First-principles data

## α-cristobalite SiO2(101) surface with 4.9 single silanol groups per nm², band of the Si-O stretch of OH bonded to Si (mixed with the motion of the slab's own bonds; the lower in wavenumber of 2 such; one mode per cell) at the reacting site after the step O-SiMe3* + HfCl4 → O-HfCl3* + SiMe3Cl (earlier: SiMe3(NMe2) binds at O-H and loses NMe2 as HNMe2), 1.6 nm² surface cell
GGA-PBEsol results
remark: not checked against measurements; the product may have lower forms; rough, from few k-points
infrared intensity per cell, sum of the two in-plane polarizations: 110 km/mol